Calculated properties

Calculations on a (100) surface slab of TiCo4Ge6 (about 9 Å thick (on the ordered crystal's own axes), with Pd for the outermost Co) with hybrid DFT (HSE06) yield a near-Fermi-level density of states (DOS, window half-width ≈ 0.2 eV) of 0.401 states/eV per atom.

With DFT-PBEsol, we obtain for a (100) surface slab of Au3InGaSb (about 8 Å thick (on the ordered crystal's own axes), with Al for the outermost In) a near-Fermi-level density of states (DOS, window half-width ≈ 0.2 eV) of 0.368 states/eV per atom.